Calculated properties

Crystal & Symmetry & Case & Theory & Remark & Result \\
\hline
W₂C & P3̄1m & vacancy-mediated migration of Ge, substitutional on the W site, paired with V_W & optB86b-vdW on r2SCAN geometries & not checked against measurements; activation energies built on it missed their lab check & Em along [001] 3.14 eV; Em (3D), upper bound 3.60 eV; energy of the highest solute–vacancy exchange transition state above the lowest-energy solute–vacancy pair 2.88 eV \\
NbC & Fm3̄m & Ag interstitial migration & r²SCAN & not checked against measurements & Em (3D) 3.03 eV; transition-state solution energy of Ag, highest saddle, vs. elemental bulk Ag 12.00 eV; ΔE (true interstitial − most stable form, on a host atom's site) 1.15 eV; direct interstitial hopping barrier (no intermediate substitutional configuration) 1.88 eV \\
zinc-blende InP & F-43m & C migration by the interstitial mechanism, path: the lowest for long-range travel, charge 0 & HSE06 & a change of spin could lower the barrier & migration energy 1.32 eV \\
TaN & P6̄m2 & Rh interstitial migration & r²SCAN & not checked against measurements & migration barrier within the (001) plane 2.45 eV; Em (3D), upper bound 3.82 eV; transition-state solution energy of Rh, highest saddle, vs. elemental bulk Rh 13.59 eV \\
Mo₃Si & Pm3̄n & Cr interstitial migration & PBEsol on r2SCAN geometries & not checked against measurements & Em (3D) 0.81 eV; transition-state solution energy of Cr, highest saddle, vs. elemental bulk Cr 6.64 eV \\
NiSi₂ & Fm3̄m & Zn interstitial migration & PBEsol on r2SCAN geometries & not checked against measurements & Em (3D) 1.08 eV; transition-state solution energy of Zn, highest saddle, vs. elemental bulk Zn 4.42 eV \\
ZrB₂ & P6/mmm & vacancy-mediated migration of Pt, substitutional on the Zr site, paired with V_Zr & r²SCAN & not checked against measurements; an upper bound; activation energies built on it missed their lab check & migration barrier within the (001) plane 4.44 eV; energy of the highest solute–vacancy exchange transition state above the lowest-energy solute–vacancy pair 1.09 eV \\
IrSi & Pnma & Ge migration by the vacancy mechanism, on Si's site, paired with a vacancy of Si, axes b < a < c & r²SCAN & not checked against measurements; activation energies built on it missed their lab check & Em along [010] 1.33 eV; Em (3D), upper bound 1.96 eV; energy of the highest solute–vacancy exchange transition state above the lowest-energy solute–vacancy pair 1.12 eV \\
NiSi & Pnma & vacancy-mediated migration of Bi, Si-site species + V_Si pair, cell setting with b < a < c & optB86b-vdW on r2SCAN geometries & not checked against measurements; activation energies built on it missed their lab check & Em along [010] 1.46 eV; Em (3D), upper bound 1.89 eV; energy of the highest solute–vacancy exchange transition state above the lowest-energy solute–vacancy pair 0.53 eV \\
IrAl & Pm3̄m & vacancy-mediated migration of Nb, substitutional on the Al site, paired with V_Al & RPBE on r2SCAN geometries & not checked against measurements; activation energies built on it missed their lab check & Em (3D) 3.23 eV; energy of the highest solute–vacancy exchange transition state above the lowest-energy solute–vacancy pair 3.23 eV \\
MoSi2 & I4/mmm & Be migration by the vacancy mechanism, on Si's site, paired with a vacancy of Si & PBEsol on r2SCAN geometries & not checked against measurements; activation energies built on it missed their lab check & migration barrier within the (001) plane 0.55 eV; Em (3D), upper bound 1.54 eV; energy of the highest solute–vacancy exchange transition state above the lowest-energy solute–vacancy pair 0.55 eV \\
Ni₂Al₃ & P3̄m1 & vacancy-mediated migration of Ta, substitutional on the Ni site, paired with V_Ni & r²SCAN & not checked against measurements; an upper bound; activation energies built on it missed their lab check & migration barrier within the (001) plane 2.41 eV; energy of the highest solute–vacancy exchange transition state above the lowest-energy solute–vacancy pair 2.19 eV \\